DFT results

Crystal; Space group; System; Theory; Remark; Result; expt.
gallium aluminum antimonide (GaAlSb2); R3m; Va_Al (q = 0) (site 2 of 2), 32-atom supercell; r2SCAN; -; "mean outward shift of the defect site's first shell of neighbours -0.171 Å; largest shift of a host atom 0.207 Å"; -
MgZn2Al3Sb3Te3; Cm; -; HSE06; -; energy of formation -0.50 eV/atom; -
KNO2(010) surface; P2_1/c; film 4.8 angstroms in thickness; HSEsol; -; ionization energy 6.37 eV; -
NbW3Co3NiGe4; Pm; -; PBEsol; -; "density of states within about 0.4 eV of the Fermi level 0.694 states/eV per atom; energy of mixing from NbW3Ni4Ge4 and NbW3Co4Ge4 in the Pm structure 4.690 meV/atom"; -
SrRh6Sb3As; P-6m2; -; HISS; -; density of states within about 0.4 eV of the Fermi level 0.325 states/eV per atom; -
Cs2TeCl4Br2; I4/mmm; Br_Cl (q = 0), supercell size: 36 atoms, reference: pure elements; HSE06; -; defect formation energy 0.25 eV; -
2H-NbSe2; -; -; HSE06+D3(BJ); -; density of states within about 0.4 eV of the Fermi level 0.605 states/eV per atom; -
CuSnSbSe3; P2_1/m; Sb_Se (q = 0) (next to 3 Cu), supercell size: 24 atoms, reference: pure elements; HSE06; doubtful: it includes the strain energy of another functional's geometry; defect formation energy 1.61 eV; -
scandium selenide (Sc2Se3); Fddd; (001) surface plane, film 11.4 angstroms in thickness; HSE06; -; surface energy 0.43 J/m2; -
MAX-phase V2GaC(10-10) surface; -; film 7.5 angstroms in thickness; r²SCAN+SOC; -; work function 4.19 eV; -
Cd2ZnSe3; Cmc21; (110) surface, 12.3 Å film; r2SCAN; -; surface energy 0.32 J/m2; -
strontium platinum indium antimonide (SrPt2InSb); P2_1/m; (100) surface plane, film 9.4 angstroms in thickness; HSE06; -; theoretical band gap 0.00 eV; -
Hf-Rh-Pt-In compound HfRhPtIn; I-4m2; (100) surface plane, film 4.2 angstroms in thickness; r²SCAN+SOC; -; work function 4.22 eV; -
Ba-Pd-Ga compound BaPd2Ga; P6_3/mmc; -; PBEsol; -; "elastic constant C33 82.02 GPa; elastic constant C44 12.62 GPa; Poisson's ratio (Hill average) 0.345; longitudinal speed of sound in a polycrystal 3.390 km/s; transverse speed of sound in a polycrystal 1.651 km/s; elastic Debye temperature 194.5 K"; -
Ge8S3Se4Te; Cm; Br_Se (site 2 of 4), 1 of 12 replaced; PBEsol; -; "lattice constant a 6.791 Å; lattice constant b 3.876 Å; lattice constant c 26.26 Å; mean distance from the doped site to its 6 nearest neighbours 2.975 Å; change in volume per atom 0.705 %"; -
A15 V3Ge; Pm-3n; Be_Ge, 1 of 8 replaced; HISS; -; density of states within about 0.4 eV of the Fermi level 0.850 states/eV per atom; -
Ba-Mg-Pd-In compound Ba2MgPd4In3; C222; La_Ba, 1 of 6 replaced; HSE06; -; substitution energy -0.36 eV; -
SiSe2; P2_1/c; Bi_Se (site 2 of 4), 1 of 16 replaced; TASK; -; "net spin moment of the cell 1 μB; largest spin moment on one atom 0.335 μB"; -
MnSe; P63/mmc; (11-20) surface, 3.8 Å film; PBEsol+DMFT; not the ground state; theoretical band gap 0.00 eV; bulk MnSe (NaCl type, Fm-3m): band gap = 2.5 eV
Ga2PSb; -; (010)-oriented film, ~7 Å thick ({11-20} of the parent hexagonal lattice), outermost Ga replaced by Al; PBEsol; -; theoretical band gap 0.00 eV; -
Ti4MoSi3; Cmmm; -; r2SCAN; -; "lattice constant a 5.639 Å; lattice constant b 11.63 Å; lattice constant c 3.593 Å"; -
V-Mn-Ga compound V3Mn4Ga; Pmmm; Hg_Ga, 1 of 4 replaced; r2SCAN; doubtful; "density of states within about 0.4 eV of the Fermi level 0.452 states/eV per atom; spin polarisation near the Fermi level 17.01 %; net spin moment of the cell 19.17 μB; largest spin moment on one atom 3.260 μB"; -
Pd-Al compound PdAl3; P2_1/m; -; WC; -; density of states within about 0.4 eV of the Fermi level 0.276 states/eV per atom; -
Sc2V2GeSi; P4mm; Hf_Sc (5-fold site), doped with 25% hafnium; PBEsol+DMFT; -; "largest lasting moment of a d shell in the paramagnet 0.264 μB; largest instantaneous moment of a d shell 1.878 μB"; -